- polar Pca21 ZrO2 containing 12.5 Al atoms per 100 cation sites and 3.12 compensating vacancies per 100 O sites (dopants successively filling adjacent cation sheets normal to [001]), fully relaxed Zr28Al4O62 supercell: HSE (remark: not checked against measurements; the polar phase is strongly distorted) a-axis lattice constant 5.264 Å, lattice constant b 5.029 Å, unit-cell edge c 5.047 Å
- zinc blende Al0.67Sc0.33N with Mg on 2.08% of the cation sites and Si on 2.08% of the cation sites, stress-free, one quasi-random Al30Sc16SiMgN48 cell: r2SCAN+rVV10 (remark: not checked against measurements) a-axis lattice constant 4.533 Å
- layered hexagonal (held flat) AlN with Ca on 8.33% of the cation sites and Ti on 8.33% of the cation sites, clamped to the wurtzite phase's (0001) plane at +3% biaxial strain, one quasi-random Al40Ca4Ti4N48 cell: r²SCAN (remark: not checked against measurements) a-axis lattice constant 3.279 Å, unit-cell edge c 4.341 Å
- cubic niobium nitride NbN (Fm-3m), P = 8 GPa, hydrostatic and constant: r²SCAN (remark: in r2SCAN the structure is unstable, or nearly so, even before it's strained) cell parameter a 4.377 Å [measured: NbN (rocksalt, Fm-3m) at ambient pressure: a = 4.389 Å]
- layered hexagonal (held flat) ZnO with Mn on 25% of the cation sites, stress-free, one quasi-random Zn36Mn12O48 cell: r²SCAN (remark: not checked against measurements) a-axis lattice constant 3.467 Å, unit-cell edge c 4.473 Å
- zinc-blende-type AlN alloyed with In and Y at cation fractions of 4.17% and 4.17%, respectively, unstressed, disorder represented by a single Al44In2Y2N48 quasirandom cell: GGA-PBEsol (remark: not checked against measurements) a-axis lattice constant 4.436 Å
- layered hexagonal phase of GaN containing calcium at 25% and tin at 25% of the cation sites, constrained to stay flat, unstressed, disorder represented by a single Ga24Ca12Sn12N48 quasirandom cell: GGA-PBEsol (remark: not checked against measurements) a-axis lattice constant 3.595 Å, unit-cell edge c 4.701 Å
- rock salt Al0.67Sc0.33N with As on 4.17% of the anion sites, unstressed, disorder represented by a single Al32Sc16N46As2 quasirandom cell: r2SCAN+rVV10 (remark: not checked against measurements) a-axis lattice constant 4.287 Å